First-principles data

Calculations on a (110)-oriented orthorhombic NiCoFe2 surface [No. 47] (film 4.1 angstroms in thickness) with DFT (PBEsol) yield a density of states within about 0.2 eV of the Fermi level of 1.046 states/eV per atom, a spin polarisation near the Fermi level of -63.88 % and a largest spin moment on one atom of 2.921 μB.

Calculations on a (11-20)-oriented hexagonal CuTiSb surface [No. 194] (film 9.0 angstroms in thickness) with WC yield a density of states within about 0.2 eV of the Fermi level of 1.086 states/eV per atom.

Calculations on cubic Ru2NbTi [No. 225] with WC yield a density of states within about 0.2 eV of the Fermi level of 1.066 states/eV per atom and a mean Fermi velocity of 3.040 10⁵ m/s.

Calculations on rhombohedral elemental silver [No. 166] with vdW-DF-cx yield a density of states within about 0.2 eV of the Fermi level of 0.278 states/eV per atom and a mean Fermi velocity of 13.31 10⁵ m/s.

Calculations on the (110) surface of CuAl4 [Immm] (9.0 Å film) with DFT (PBE) yield a density of states within about 0.2 eV of the Fermi level of 0.397 states/eV per atom.

Calculations on a (100)-oriented slab of MoW2Si6 (thickness ≈ 12 Å, indexed as {112} in the underlying tetragonal cell, Al substituted for the outermost Si) with RPBE yield a density of states within about 0.2 eV of the Fermi level of 0.548 states/eV per atom.

With optB86b-vdW, we obtain for a (100)-oriented monoclinic TiZrGe2Si2 surface [No. 5] (film 10.9 angstroms in thickness) a density of states within about 0.2 eV of the Fermi level of 0.496 states/eV per atom.

Calculations on LaNi2SiGe [I4mm] with DFT-LDA yield a density of states within about 0.2 eV of the Fermi level of 0.783 states/eV per atom.

Calculations on a (100)-oriented slab of strontium monosilicide (approx. thickness 9 Å, Sc instead of the outermost Sr) with DFT-LDA yield a density of states within about 0.2 eV of the Fermi level of 1.134 states/eV per atom.

With PBE+D4, we obtain for the (11-20) surface of EuGe2-type CaSi2 [P-3m1] (15.5 Å film) a density of states within about 0.2 eV of the Fermi level of 0.245 states/eV per atom.

Calculations on a (111)-oriented fluorite-type In2Au surface (film 11.3 angstroms in thickness) with DFT (r2SCAN) yield a density of states within about 0.2 eV of the Fermi level of 0.457 states/eV per atom.

Calculations on a (11-20)-oriented hexagonal hafnium monosilicide surface [No. 194] (film 13.1 angstroms in thickness) with DFT (PBEsol) yield a density of states within about 0.2 eV of the Fermi level of 0.401 states/eV per atom.

Calculations on a (010)-oriented orthorhombic Al4NiTi surface [No. 38] (film 5.9 angstroms in thickness) with rSCAN yield a density of states within about 0.2 eV of the Fermi level of 0.642 states/eV per atom.

With optB88-vdW, we obtain for a sheet of Mo2ReS5Se [Cm] (1 layer) a density of states within about 0.2 eV of the Fermi level of 0.477 states/eV per atom.

Calculations on the (100) surface of Hf3Zr2N5 [C2/m] (14.0 Å film) with DFT (PBE) yield a density of states within about 0.2 eV of the Fermi level of 0.319 states/eV per atom.

Calculations on a (11-20)-oriented rhombohedral PtRh surface [No. 166] (film 6.8 angstroms in thickness) with RPBE yield a density of states within about 0.2 eV of the Fermi level of 1.890 states/eV per atom.

With DFT (PBE), we obtain for a (100)-oriented orthorhombic Ru2TaTi surface [No. 51] (film 4.4 angstroms in thickness) (remark: doubtful) a density of states within about 0.2 eV of the Fermi level of 0.822 states/eV per atom.

Calculations on a (100)-oriented orthorhombic lanthanum monosilicide surface [No. 63] (film 4.6 angstroms in thickness) with DFT (r2SCAN) (remark: doubtful) yield a density of states within about 0.2 eV of the Fermi level of 0.524 states/eV per atom.

Calculations on a (110)-oriented MoSi2-type CuHf2 surface (film 4.4 angstroms in thickness) with DFT-LDA yield a density of states within about 0.2 eV of the Fermi level of 1.337 states/eV per atom.

Calculations on a (11-20)-oriented trigonal NiPdCo surface [No. 156] (film 3.9 angstroms in thickness) with vdW-DF2 yield a density of states within about 0.2 eV of the Fermi level of 1.371 states/eV per atom, a spin polarisation near the Fermi level of -74.54 % and a largest spin moment on one atom of 2.050 μB.

With RPBE, we obtain for ZrCrRu2 [P4/mmm] a density of states within about 0.2 eV of the Fermi level of 1.045 states/eV per atom, a mean Fermi velocity of 2.496 10⁵ m/s, a spin polarisation near the Fermi level of 72.31 % and a largest spin moment on one atom of 2.498 μB.

Calculations on a (110)-oriented slab of niobium monoxide (~8 Å thick) with DFT (PBEsol) yield a density of states within about 0.2 eV of the Fermi level of 0.684 states/eV per atom.

With DFT-LDA, we obtain for a (111)-oriented bcc tantalum metal surface (film 13.3 angstroms in thickness) a density of states within about 0.2 eV of the Fermi level of 1.295 states/eV per atom.

With DFT (PBE), we obtain for a (110)-oriented cubic palladium diselenide surface [No. 205] (film 8.8 angstroms in thickness) a density of states within about 0.2 eV of the Fermi level of 0.571 states/eV per atom.

Calculations on rocksalt indium(III) nitride [No. 225] with DFT-LDA (remark: doubtful) yield a density of states within about 0.2 eV of the Fermi level of 0.031 states/eV per atom.

With AM05, we obtain for L10 GaMn [No. 123] a density of states within about 0.2 eV of the Fermi level of 0.507 states/eV per atom, a mean Fermi velocity of 4.868 10⁵ m/s, a spin polarisation near the Fermi level of -32.09 % and a largest spin moment on one atom of 2.542 μB.

Calculations on a (110)-oriented cubic cobalt surface [No. 225] (film 5.0 angstroms in thickness) with DFT-LDA yield a density of states within about 0.2 eV of the Fermi level of 1.147 states/eV per atom, a spin polarisation near the Fermi level of -65.76 % and a largest spin moment on one atom of 1.788 μB.

Calculations on rhombohedral indium [No. 166] with DFT (PBE) yield a density of states within about 0.2 eV of the Fermi level of 0.421 states/eV per atom and a mean Fermi velocity of 14.58 10⁵ m/s.

With DFT (PBE), we obtain for a (11-20)-oriented rhombohedral MoNaO2 surface [No. 166] (film 8.5 angstroms in thickness) a density of states within about 0.2 eV of the Fermi level of 0.354 states/eV per atom.

With PW91, we obtain for tetragonal ordered Ta0.5Nb0.5C [No. 123] a density of states within about 0.2 eV of the Fermi level of 0.328 states/eV per atom and a mean Fermi velocity of 8.777 10⁵ m/s.

With PW91, we obtain for a (100)-oriented orthorhombic CuAs2 surface [No. 58] (film 4.7 angstroms in thickness) a density of states within about 0.2 eV of the Fermi level of 0.696 states/eV per atom.

Calculations on monoclinic Mo2WC3 [No. 8] with DFT (PBEsol) yield a density of states within about 0.2 eV of the Fermi level of 0.195 states/eV per atom, a shear modulus (Hill average) of 270.4 GPa, a Young's modulus (Hill average) of 657.1 GPa, a Poisson's ratio (Hill average) of 0.215, a longitudinal speed of sound in a polycrystal of 8.161 km/s and a transverse speed of sound in a polycrystal of 4.917 km/s.